Relaxed structures from a DFT study of Cr on Al's site at the threading mixed (a+c) dislocation in AlN (P63mc)

They can include metastable forms and reference structures, such as a clean host or a free molecule. Learned potentials proposed many of the starting structures, and made any amorphous part.

The defect in the dipole's cell (Al335CrN336, charge +1, net moment 2 μB), relaxed in r2SCAN:
672
Lattice="18.421 -18.8895 1.8583 18.7425 18.8895 -2.6399 0 0 9.9566" pbc="T T T"
N 22.89 11.657 -1.553
N 16.702 11.748 -1.482
Al 27.496 7.234 -1.392
N 19.826 11.701 -1.436
N 15.286 14.514 -1.382
Al 25.94 9.855 -1.267
N 18.454 14.424 -1.263
N 21.546 14.378 -1.293
Al 24.436 7.212 -1.074
Al 13.5 9.942 -1.15
Al 26.072 4.586 -1.031
Al 15.113 7.204 -1
Al 22.874 9.875 -1.003
Al 24.458 12.522 -1.025
N 20.372 17.099 -0.991
N 17.285 17.158 -0.988
Al 18.26 7.216 -0.887
Al 21.368 7.205 -0.911
Al 16.654 9.923 -0.948
Al 19.785 9.898 -0.898
Al 15.135 12.659 -0.945
Al 27.88 2.026 -0.767
Al 16.837 4.515 -0.797
Al 19.959 4.52 -0.767
Al 23.038 4.522 -0.837
Al 18.295 12.603 -0.807
Al 21.401 12.571 -0.832
Al 34.476 0.98 -0.662
Al 31.378 1.258 -0.715
Al 24.84 1.851 -0.666
Al 18.682 1.819 -0.575
Al 21.767 1.82 -0.596
Al 16.942 15.334 -0.62
Al 20.058 15.284 -0.591
Al 29.575 -0.515 -0.549
Al 23.588 -0.881 -0.373
Al 26.657 -0.808 -0.382
N 31.853 4.687 -0.26
Al 18.891 18.008 -0.29
Al 25.459 -3.57 -0.098
Al 9.436 0.452 -0.077
Al 33.409 3.712 -0.092
N 30.395 -4.278 -0.01
Al 6.543 0.776 0.047
N 7.092 4.414 -0.018
Al 28.647 -3.475 0.123
Al 3.484 0.865 0.051
Al 27.192 -6.251 0.195
Al 13.18 -3.682 0.235
N 8.838 7.101 0.305
Al 5.427 3.536 0.382
N 29.047 4.6 0.392
N 10.375 4.27 0.48
N 27.461 7.232 0.489
N 10.411 9.92 0.464
Al 30.361 -6.132 0.554
N 8.715 -4.668 0.63
Al 8.618 3.433 0.599
N 25.905 9.873 0.618
Al 11.769 -6.371 0.711
Al 7.197 6.207 0.701
N 11.968 7.118 0.656
N 7.172 -7.279 0.79
Cr 30.551 3.611 0.798
N 24.424 7.208 0.814
N 13.523 9.948 0.767
N 32.62 -1.574 0.883
N 26.068 4.558 0.851
Al 29.049 6.401 0.904
N 15.129 7.194 0.913
N 22.853 9.887 0.889
N 24.411 12.557 0.862
Al 10.26 -9.018 0.984
Al 10.27 -3.875 0.997
N 13.681 4.411 0.965
Al 10.365 6.123 1.044
N 18.272 7.21 1.017
N 21.37 7.201 0.985
Al 27.48 9.004 1.046
N 16.664 9.928 0.96
N 19.779 9.906 1.002
N 15.153 12.678 0.964
Al 32.21 -3.414 1.077
N 27.927 1.946 1.125
N 16.859 4.495 1.111
N 19.979 4.506 1.133
N 23.052 4.508 1.057
N 18.282 12.623 1.096
N 21.369 12.597 1.064
Al 8.743 -6.414 1.202
N 5.813 -4.577 1.159
N 34.467 1.035 1.246
N 31.339 1.478 1.203
N 24.871 1.826 1.236
Al 11.941 8.972 1.2
N 29.56 -0.583 1.332
N 12.501 1.609 1.328
N 15.609 1.761 1.315
N 18.706 1.801 1.327
N 21.794 1.803 1.305
Al 25.989 6.349 1.323
N 20.007 15.32 1.31
N 16.901 15.361 1.285
Al 27.612 3.734 1.419
Al 13.559 6.257 1.419
Al 24.41 8.987 1.374
Al 13.52 11.781 1.361
N 7.786 -1.97 1.492
N 20.532 -0.908 1.538
N 23.614 -0.899 1.527
N 26.675 -0.839 1.517
Al 12.164 3.437 1.541
Al 22.93 6.308 1.549
Al 15.078 9.022 1.459
Al 22.907 11.653 1.535
N 4.713 -1.838 1.594
N 11.315 -1.335 1.629
N 14.354 -0.997 1.635
N 17.444 -0.919 1.572
Al 34.254 -0.804 1.589
Al 16.716 6.315 1.597
Al 19.84 6.313 1.635
Al 18.221 9.015 1.579
Al 21.331 8.992 1.552
Al 16.69 11.728 1.588
Al 19.824 11.689 1.642
N 18.84 18.05 1.607
N 22.317 -14.389 1.706
N 19.198 -14.339 1.72
Al 7.377 -3.751 1.722
N 22.354 -3.619 1.742
Al 31.319 -0.53 1.738
Al 15.324 3.582 1.718
Al 24.613 3.635 1.651
Al 15.258 14.458 1.678
N 19.252 -3.614 1.759
N 25.486 -3.594 1.81
N 9.41 0.484 1.786
Al 18.453 3.614 1.778
Al 21.55 3.612 1.757
N 33.399 3.787 1.78
Al 18.434 14.393 1.81
Al 21.533 14.356 1.79
Al 18.827 -17.982 1.931
N 16.141 -14.269 1.881
N 20.932 -11.686 1.871
N 24.08 -11.736 1.931
N 22.553 -9.019 1.938
N 20.946 -6.316 1.881
N 24.072 -6.321 1.923
N 16.179 -3.634 1.867
N 6.551 0.815 1.937
N 3.499 0.894 1.95
Al 23.368 0.916 1.947
Al 26.447 0.984 1.893
Al 29.484 1.227 1.885
N 17.835 -11.643 1.972
N 19.434 -8.99 1.961
N 17.849 -6.307 1.965
Al 4.384 -3.647 1.97
N 28.666 -3.486 2.021
Al 14.129 0.833 2.01
Al 17.199 0.898 1.993
Al 20.283 0.906 1.98
Al 33.033 2.007 2.021
N 16.347 -8.977 2.134
N 25.698 -9.027 2.062
N 27.221 -6.264 2.105
N 13.154 -3.76 2.102
Al 17.272 17.117 2.088
Al 20.351 17.07 2.086
Al 20.727 -15.298 2.205
N 14.782 -6.34 2.188
Al 19.022 -1.802 2.213
Al 22.106 -1.802 2.191
Al 25.194 -1.769 2.205
Al 28.278 -1.662 2.207
Al 11.17 0.521 2.173
Al 17.659 -15.259 2.284
N 14.767 -11.605 2.251
Al 15.95 -1.824 2.284
Al 9.479 -1.483 2.327
Al 6.334 -1.02 2.271
Al 3.23 -0.927 2.323
N 5.448 3.571 2.29
Al 19.375 -12.58 2.448
Al 22.475 -12.618 2.422
Al 20.821 -4.507 2.383
Al 23.94 -4.5 2.409
Al 12.898 -1.969 2.393
Al 20.987 -9.902 2.513
N 13.271 -8.97 2.455
Al 19.411 -7.197 2.528
Al 22.512 -7.212 2.5
N 30.409 -6.132 2.476
Al 17.746 -4.504 2.457
N 8.631 3.435 2.488
N 30.431 3.88 2.467
Al 16.32 -12.529 2.64
Al 17.906 -9.875 2.62
Al 24.109 -9.931 2.559
Al 25.651 -7.199 2.608
N 11.717 -6.344 2.59
Al 27.115 -4.424 2.56
Al 8.186 1.592 2.644
Al 5.103 1.741 2.648
Al 2.019 1.799 2.648
N 7.225 6.226 2.61
N 11.731 -11.589 2.683
Al 16.35 -7.197 2.695
Al 14.722 -4.548 2.655
Al 27.25 -9.947 2.755
N 10.143 -3.665 2.768
Al 32.052 4.691 2.786
N 28.978 6.365 2.784
Al 14.846 -9.847 2.883
N 10.209 -8.997 2.865
Al 28.802 -7.122 2.869
N 27.432 8.979 2.931
Al 13.301 -7.202 3.014
N 32.163 -3.421 2.96
Al 7.098 4.374 3.045
N 10.421 6.126 2.967
Al 13.293 -12.475 3.05
N 8.688 -6.365 3.081
Al 11.704 -4.553 3.103
Al 30.433 -4.305 3.074
N 11.976 8.962 3.117
N 25.942 6.313 3.21
Al 11.795 -9.842 3.276
N 27.541 3.682 3.279
N 13.587 6.243 3.33
N 24.375 8.967 3.263
N 13.545 11.793 3.278
N 12.145 3.449 3.433
N 22.895 6.282 3.444
Al 8.81 7.088 3.366
N 15.096 9.021 3.37
N 21.314 8.984 3.448
N 22.89 11.658 3.425
Al 10.264 -7.244 3.453
N 34.21 -0.765 3.479
N 24.561 3.593 3.544
Al 29.05 4.673 3.524
N 16.713 6.301 3.503
N 19.819 6.296 3.536
N 18.22 9.014 3.482
Al 10.384 9.911 3.526
N 16.703 11.748 3.497
N 19.826 11.701 3.542
N 7.277 -3.668 3.588
N 31.289 -0.52 3.6
N 15.304 3.561 3.625
Al 10.424 4.297 3.566
Al 27.491 7.247 3.588
N 15.286 14.513 3.595
Al 8.832 -4.625 3.747
N 18.422 3.589 3.682
N 21.509 3.581 3.657
Al 11.951 7.126 3.716
Al 25.939 9.859 3.712
N 18.453 14.424 3.715
N 21.545 14.379 3.685
N 18.835 -17.949 3.833
N 23.33 0.88 3.848
N 26.434 0.957 3.791
N 29.538 1.351 3.768
Al 13.5 9.942 3.829
Al 7.22 -7.26 3.886
N 4.316 -3.602 3.862
N 14.102 0.799 3.905
N 17.166 0.864 3.893
N 20.244 0.873 3.881
N 33.006 2.048 3.893
Al 24.436 7.213 3.904
Al 32.625 -1.661 3.956
N 11.152 0.552 4.049
Al 13.658 4.452 4.026
Al 26.063 4.585 3.955
Al 15.113 7.204 3.978
Al 16.654 9.923 4.031
Al 22.873 9.875 3.975
Al 24.458 12.522 3.953
Al 15.136 12.659 4.033
N 20.371 17.099 3.988
N 17.284 17.159 3.991
N 20.743 -15.272 4.108
N 18.983 -1.835 4.112
N 22.071 -1.834 4.092
N 25.168 -1.801 4.106
N 28.255 -1.681 4.095
Al 23.036 4.523 4.143
Al 18.26 7.216 4.091
Al 21.368 7.205 4.068
Al 19.785 9.898 4.08
Al 21.401 12.572 4.146
N 17.666 -15.229 4.179
N 15.909 -1.863 4.181
N 9.422 -1.382 4.23
N 6.274 -0.967 4.173
N 3.173 -0.881 4.223
Al 27.887 2.037 4.222
Al 16.837 4.515 4.181
Al 19.959 4.52 4.211
Al 18.295 12.603 4.171
N 19.374 -12.561 4.345
N 22.487 -12.595 4.325
Al 5.827 -4.599 4.256
N 20.793 -4.528 4.283
N 23.928 -4.519 4.316
N 12.879 -2.023 4.273
Al 34.478 0.978 4.317
Al 31.402 1.236 4.301
Al 24.841 1.852 4.317
N 20.982 -9.894 4.413
N 19.386 -7.206 4.424
N 22.504 -7.218 4.404
N 17.705 -4.531 4.35
Al 12.502 1.674 4.398
Al 15.591 1.792 4.389
Al 18.682 1.819 4.403
Al 21.767 1.82 4.383
Al 16.941 15.335 4.359
Al 20.057 15.284 4.387
N 16.307 -12.508 4.528
N 17.884 -9.868 4.513
N 24.12 -9.924 4.467
N 25.663 -7.207 4.521
N 14.66 -4.584 4.539
N 27.121 -4.445 4.476
Al 29.57 -0.491 4.454
N 8.133 1.655 4.535
N 1.97 1.842 4.548
N 5.059 1.787 4.547
Al 17.359 -17.039 4.56
N 16.308 -7.209 4.584
Al 7.734 -2.043 4.59
Al 17.426 -0.895 4.649
Al 20.507 -0.89 4.616
Al 23.588 -0.881 4.606
Al 26.656 -0.805 4.6
N 27.278 -9.954 4.672
Al 4.684 -1.87 4.671
Al 11.287 -1.213 4.723
Al 14.339 -0.954 4.711
N 31.861 4.66 4.65
Al 18.889 18.009 4.688
Al 19.248 -14.372 4.802
Al 22.344 -14.418 4.78
N 14.811 -9.844 4.769
N 28.837 -7.134 4.788
Al 19.237 -3.596 4.838
Al 22.331 -3.601 4.816
N 13.272 -12.451 4.924
Al 20.951 -11.698 4.95
N 13.243 -7.23 4.898
Al 25.459 -3.568 4.881
Al 9.436 0.452 4.901
Al 33.414 3.699 4.878
Al 16.234 -14.303 4.974
Al 24.078 -11.748 5
Al 19.449 -8.986 5.043
Al 22.549 -9.017 5.013
Al 17.856 -6.29 5.049
Al 20.938 -6.304 4.959
Al 24.053 -6.308 4.996
N 11.619 -4.632 4.972
N 30.395 -4.281 4.967
Al 16.178 -3.606 4.952
Al 6.543 0.776 5.025
Al 3.484 0.865 5.029
N 7.092 4.414 4.96
Al 17.881 -11.653 5.058
Al 25.679 -9.028 5.13
Al 28.652 -3.474 5.104
N 11.746 -9.868 5.158
Al 16.382 -8.965 5.223
Al 27.193 -6.25 5.174
Al 13.18 -3.681 5.213
Al 14.85 -11.6 5.347
N 10.206 -7.276 5.333
Al 14.805 -6.315 5.282
N 8.838 7.102 5.284
Al 5.427 3.536 5.361
N 29.012 4.634 5.36
N 10.411 9.921 5.443
Al 13.319 -8.973 5.55
Al 30.361 -6.132 5.532
N 10.375 4.27 5.458
N 27.456 7.242 5.468
N 8.715 -4.665 5.608
Al 8.618 3.433 5.577
N 11.968 7.118 5.634
N 25.903 9.876 5.597
Al 11.769 -6.367 5.69
Al 30.586 3.844 5.75
Al 7.197 6.207 5.679
N 13.523 9.948 5.746
Al 11.804 -11.602 5.787
N 7.172 -7.278 5.768
N 26.068 4.556 5.835
N 24.422 7.209 5.791
N 24.411 12.558 5.841
N 32.614 -1.58 5.861
N 13.681 4.411 5.943
Al 29.034 6.406 5.904
N 15.129 7.194 5.891
N 16.664 9.928 5.938
N 22.853 9.887 5.867
N 15.153 12.677 5.943
Al 10.259 -9.011 5.963
Al 10.27 -3.871 5.976
N 23.052 4.508 6.036
Al 10.365 6.123 6.022
N 18.272 7.21 5.995
N 21.37 7.201 5.964
Al 27.477 9.009 6.029
N 19.779 9.906 5.98
N 21.369 12.597 6.042
N 5.813 -4.577 6.137
Al 32.213 -3.414 6.059
N 27.937 1.961 6.105
N 16.859 4.495 6.089
N 19.979 4.506 6.112
N 18.282 12.623 6.074
Al 8.743 -6.411 6.181
N 34.474 1.039 6.223
N 31.399 1.406 6.189
N 24.874 1.824 6.215
Al 11.941 8.972 6.178
N 29.548 -0.531 6.322
N 12.501 1.609 6.306
N 15.609 1.761 6.294
N 18.707 1.8 6.306
N 21.795 1.802 6.283
Al 25.987 6.35 6.302
Al 13.521 11.782 6.339
N 20.007 15.32 6.288
N 16.901 15.362 6.263
Al 27.632 3.75 6.407
Al 13.559 6.257 6.397
Al 15.078 9.022 6.437
Al 24.409 8.987 6.352
N 17.309 -16.997 6.457
N 7.785 -1.969 6.47
N 20.531 -0.908 6.517
N 23.613 -0.9 6.506
N 26.67 -0.837 6.492
Al 12.164 3.437 6.519
Al 22.93 6.308 6.528
Al 21.331 8.992 6.53
Al 22.907 11.654 6.514
N 4.713 -1.837 6.572
N 11.314 -1.336 6.607
N 14.353 -0.998 6.613
N 17.444 -0.919 6.55
Al 34.249 -0.8 6.563
Al 24.616 3.634 6.631
Al 16.716 6.315 6.576
Al 19.84 6.313 6.614
Al 18.221 9.014 6.557
Al 16.691 11.728 6.566
Al 19.824 11.689 6.621
N 18.841 18.051 6.585
N 22.317 -14.389 6.684
N 19.199 -14.34 6.699
Al 7.376 -3.75 6.7
N 19.251 -3.614 6.738
N 22.353 -3.619 6.721
Al 31.311 -0.515 6.715
Al 15.324 3.582 6.697
Al 21.551 3.612 6.736
N 33.377 3.789 6.748
Al 15.26 14.457 6.657
N 20.932 -11.686 6.85
N 16.179 -3.635 6.845
N 25.486 -3.592 6.789
N 9.41 0.484 6.764
Al 18.453 3.614 6.756
Al 18.434 14.393 6.788
Al 21.533 14.356 6.768
Al 18.827 -17.982 6.909
N 16.144 -14.271 6.857
N 24.081 -11.736 6.909
N 17.836 -11.644 6.95
N 19.434 -8.991 6.939
N 22.553 -9.019 6.917
N 17.848 -6.308 6.943
N 20.946 -6.317 6.86
N 24.072 -6.321 6.902
Al 4.383 -3.646 6.948
N 6.551 0.816 6.915
N 3.499 0.895 6.928
Al 23.371 0.916 6.925
Al 26.466 0.991 6.864
Al 29.555 1.357 6.889
N 25.699 -9.026 7.04
N 28.669 -3.474 6.998
Al 14.129 0.833 6.988
Al 17.2 0.897 6.971
Al 20.284 0.906 6.958
Al 33.029 2.009 7.003
N 16.347 -8.979 7.113
N 27.223 -6.26 7.084
N 13.154 -3.76 7.08
Al 17.273 17.118 7.064
Al 20.351 17.07 7.064
Al 20.728 -15.299 7.184
N 14.772 -11.61 7.232
N 14.783 -6.341 7.166
Al 19.022 -1.803 7.191
Al 22.105 -1.802 7.169
Al 25.195 -1.767 7.184
Al 28.282 -1.639 7.176
Al 6.333 -1.019 7.249
Al 11.17 0.521 7.151
Al 17.661 -15.261 7.267
Al 15.949 -1.824 7.263
Al 9.478 -1.48 7.305
Al 3.23 -0.927 7.301
N 5.447 3.571 7.268
Al 19.376 -12.581 7.427
Al 22.475 -12.618 7.401
N 13.273 -8.974 7.433
Al 17.746 -4.504 7.435
Al 20.821 -4.507 7.361
Al 23.941 -4.5 7.387
Al 12.898 -1.97 7.372
Al 20.988 -9.902 7.492
Al 24.109 -9.931 7.537
Al 19.411 -7.198 7.507
Al 22.512 -7.212 7.478
N 30.41 -6.129 7.455
Al 27.118 -4.417 7.537
N 8.631 3.435 7.466
N 30.446 3.69 7.521
Al 16.325 -12.533 7.622
Al 17.906 -9.876 7.599
Al 25.652 -7.197 7.586
N 11.719 -6.346 7.569
Al 14.722 -4.549 7.634
Al 8.186 1.592 7.622
Al 5.103 1.741 7.626
Al 2.018 1.8 7.627
N 7.225 6.226 7.588
N 11.735 -11.602 7.663
Al 27.25 -9.947 7.733
Al 16.35 -7.199 7.675
N 10.144 -3.666 7.748
N 10.211 -8.999 7.843
Al 28.803 -7.12 7.848
Al 31.973 4.615 7.822
N 28.977 6.349 7.784
Al 14.847 -9.851 7.865
N 32.166 -3.422 7.942
N 10.421 6.126 7.945
N 27.432 8.974 7.913
Al 13.304 -12.491 8.024
Al 13.301 -7.205 7.993
Al 7.098 4.375 8.023
N 8.689 -6.366 8.059
Al 11.704 -4.554 8.082
Al 30.433 -4.301 8.053
N 11.976 8.963 8.095
N 25.939 6.314 8.188
N 24.374 8.967 8.241
Al 11.796 -9.849 8.254
N 27.557 3.689 8.279
N 13.587 6.243 8.308
Al 8.81 7.088 8.344
N 15.095 9.021 8.348
N 13.545 11.794 8.256
Al 10.265 -7.246 8.431
N 12.144 3.449 8.412
N 22.895 6.282 8.422
N 21.314 8.984 8.426
N 34.213 -0.762 8.455
N 24.564 3.594 8.523
Al 10.424 4.297 8.545
Al 29.144 4.609 8.46
N 16.713 6.301 8.481
N 19.819 6.296 8.514
N 18.22 9.014 8.461
Al 10.384 9.911 8.504
N 7.277 -3.668 8.567
N 31.295 -0.521 8.585
N 15.304 3.561 8.603
N 21.509 3.581 8.635
Al 8.832 -4.626 8.725
N 18.422 3.588 8.66
Al 11.951 7.126 8.694
N 18.836 -17.947 8.811
N 4.316 -3.602 8.84
N 23.328 0.879 8.826
N 26.425 0.952 8.767
N 29.511 1.302 8.775
Al 7.219 -7.258 8.865
Al 32.63 -1.659 8.929
N 14.102 0.798 8.884
N 17.165 0.864 8.871
N 20.243 0.873 8.859
N 33.009 2.054 8.886
N 11.152 0.552 9.027
Al 13.658 4.452 9.004
N 20.74 -15.271 9.087
N 18.982 -1.836 9.091
N 22.071 -1.834 9.071
N 25.167 -1.802 9.087
N 28.248 -1.695 9.072
N 17.658 -15.227 9.161
Al 5.827 -4.598 9.234
N 15.909 -1.863 9.159
N 9.422 -1.381 9.208
N 6.274 -0.967 9.152
N 3.173 -0.881 9.201
N 19.372 -12.561 9.323
N 22.486 -12.595 9.303
N 17.704 -4.533 9.329
N 20.793 -4.529 9.262
N 23.927 -4.52 9.295
N 12.879 -2.024 9.251
N 20.981 -9.894 9.391
N 24.119 -9.924 9.445
N 19.385 -7.207 9.403
N 22.504 -7.218 9.382
Al 12.502 1.674 9.376
Al 15.591 1.792 9.368
Al 17.358 -17.039 9.539
N 16.303 -12.512 9.507
N 17.882 -9.871 9.491
N 25.663 -7.208 9.499
N 14.66 -4.586 9.518
N 27.12 -4.449 9.453
N 8.134 1.655 9.513
N 1.97 1.842 9.526
N 5.059 1.787 9.526
N 27.278 -9.954 9.65
N 16.306 -7.214 9.563
Al 7.734 -2.044 9.568
Al 4.685 -1.87 9.65
Al 17.425 -0.895 9.627
Al 20.507 -0.891 9.594
N 14.805 -9.86 9.75
Al 11.286 -1.214 9.702
Al 14.339 -0.954 9.689
Al 19.242 -14.372 9.781
Al 22.342 -14.418 9.758
N 28.837 -7.134 9.767
Al 19.236 -3.597 9.816
Al 22.33 -3.602 9.794
N 13.257 -12.507 9.904
Al 20.949 -11.699 9.928
N 13.243 -7.235 9.877
Al 20.938 -6.304 9.937
Al 16.177 -3.607 9.93
Al 16.21 -14.307 9.95
Al 17.875 -11.656 10.038
Al 24.077 -11.749 9.978
Al 19.447 -8.987 10.021
Al 22.548 -9.017 9.991
Al 17.854 -6.293 10.027
Al 24.053 -6.308 9.974
N 11.62 -4.635 9.951
N 11.747 -9.88 10.135
Al 25.679 -9.029 10.108
Al 16.376 -8.974 10.202
Al 14.831 -11.624 10.323
N 10.207 -7.281 10.311
Al 14.804 -6.318 10.261
Al 13.317 -8.979 10.528
Al 11.801 -11.618 10.764
N 17.309 -16.997 11.438
